Computed values

Compound, Symmetry, Case, Method, Remark, Result
α-quartz SiO2, "P3_221, trigonal", "point defect Zr(Si), spin-1/2 center with charge -1 and roughly C2 symmetry", DD-PBE0 on HSE06 geometries, "a lower, rearranged state exists", total spin-up minus spin-down population of the O atoms 0.30 electrons; total spin-up minus spin-down population of the Si atoms 0.02 electrons; total spin-up minus spin-down population of the Zr atoms 0.68 electrons
monoclinic ZrO2, P21/c, "interstitial O, charge +1, spin 1/2, about C1 symmetry", HSE06, this charge is never the stable one, total spin-up minus spin-down population of the O atoms 1.03 electrons; total spin-up minus spin-down population of the Zr atoms -0.03 electrons